DFT results

r2SCAN+rVV10 gives Ag6/Al(111) (before reaction with the surface) (remark: this method missed its lab check; a larger cell may hold a lower, longer shape) an energy of the heaped or upright form less the flat-lying form of 0.34 eV.

rev-vdW-DF2 predicts that Rh_2 cluster on the clean MgO(100) surface (before reaction with the surface) (remark: the same calculation in r2SCAN+rVV10 missed its lab check) has an energy of the heaped or upright form less the flat-lying form of 0.35 eV.

r2SCAN+rVV10 predicts that a cluster of 5 Cu atoms on the 2×1-reconstructed Ge(100) surface with one H adsorbed on each dimer atom (before reaction with the surface) (remark: this method missed its lab check; rests on an intact structure that is metastable against reacting with the surface) has an energy of the heaped or upright form less the flat-lying form of -0.01 eV.

rev-vdW-DF2 gives a 4-atom Ru cluster on α-cristobalite SiO2(101) with 4.9 NH2 per nm² (unreacted with the surface) (remark: the same calculation in r2SCAN+rVV10 missed its lab check; may include a change of the surface itself; the surface is metastable, as it has a lower form; the flat form isn't level) an energy of the heaped or upright form less the flat-lying form of 0.08 eV.